First-principles data

an isolated Co adatom on strained Pt(111) (in-plane εxx = εyy = −1.5%) was studied in r2SCAN+rVV10, where its minimum adatom–Pt distance in the ground-state adsorption geometry equals 2.42 Å, its adatom height at the lowest-energy site, relative to the outermost atom of the clean surface equals 1.88 Å, its Bader charge at the lowest-energy site equals 0.66 e, its magnitude of the adatom's Hirshfeld magnetic moment (spin only) at the lowest-energy site equals 2.45 μ_B and its hcp-site energy referenced to the fcc site equals 0.002 eV.